First-principles data

| crystal | symmetry | case | theory | result |
|---|---|---|---|---|
| YZr3C2S2 | P3m1 | P atom occupying a C lattice site (PC) (next to 6 Zr), 1 in 8 | r2SCAN | density of states within about 0.4 eV of the Fermi level 0.297 states/eV per atom |
| FeCo7Pd4 | P3m1 | - | r2SCAN | density of states within about 0.4 eV of the Fermi level 0.725 states/eV per atom; spin polarisation near the Fermi level -60.94 %; largest spin moment on one atom 2.935 μB |
| TaRh3 | - | thin (0001)-oriented layer, about 11 Å thick, with Co for the outermost Rh | PBEsol | work function 4.76 eV |
| KSrCaBiO5 | Imm2 | - | r2SCAN | volume 16.2 Å³ per atom |
| Pd2PtGe2 | Cmc21 | (100) surface, 7.6 Å film | HSEsol | work function 4.87 eV |
| Sc2HfCu | P4/mmm | (110) surface, 8.9 Å film | HSE06 | work function 3.12 eV |
| Ti2TaFe | I4/mmm | - | r2SCAN | calculated band gap 0.00 eV |
| WMoS3Se | Cm | - | evGW0@PBEsol | calculated smallest direct gap 1.918 eV |
| Ir4Co | I4/m | (110) surface, 4.2 Å film | r2SCAN | density of states within about 0.2 eV of the Fermi level 1.439 states/eV per atom; spin polarisation near the Fermi level -16.85 %; largest spin moment on one atom 2.046 μB |
| Mg3Y2Co2 | Cmmm | neutral Y-on-Co antisite, 35-atom cell | r2SCAN+rVV10 | density of states within about 0.4 eV of the Fermi level 0.637 states/eV per atom; spin polarisation near the Fermi level -8.64 %; net spin moment of the cell 6.928 μB; largest spin moment on one atom 1.504 μB |
| Zr2InN MAX phase | - | Sn atom occupying an In lattice site (SnIn), 1 in 8 | PBEsol | density of states within about 0.4 eV of the Fermi level 0.399 states/eV per atom |
| USi2 | I41/amd | (100) surface, 3.8 Å film | HSEsol | calculated band gap 0.00 eV |
| Ca3Ag6SnSi5 | Fmm2 | - | r2SCAN | density 5.695 g/cm³; mean distance to the nearest neighbour 2.626 Å; lattice constant a 6.081 Å; lattice constant b 18.39 Å; lattice constant c 10.70 Å; mean distance from Si to its 5 nearest neighbours 2.547 Å |
| rock-salt InN | Fm-3m | Cl substituting for N, 1 in 16 | PBEsol | density of states within about 0.4 eV of the Fermi level 0.084 states/eV per atom |
| MgTi4N5 | Immm | (010) surface, 6.3 Å film | r2SCAN | density of states within about 0.2 eV of the Fermi level 0.293 states/eV per atom |
| HfSc5Rh4In6 | Amm2 | - | PBEsol | calculated band gap 0.00 eV |